Calculated properties

When Sn2Ga2In2ZnCdAs4P4 in P1 (non-spin-polarized) is calculated with r2SCAN+rVV10, the atomic volume is 24 Å3/atom.